Calculated properties

ωB97M-V//ωB97X-D3(BJ) predicts that gaseous CH2FCHF2 (name: 1,1,2-trifluoroethane) (remark: the ion is at best metastable) has a F 2p contribution to the orbital occupied by the extra electron in the fragmented anion of 61 %, a C 2p contribution to the orbital occupied by the extra electron in the fragmented anion of 30 % and an RMS radius of the excess-electron orbital in the fragmented anion of 1.9 Å.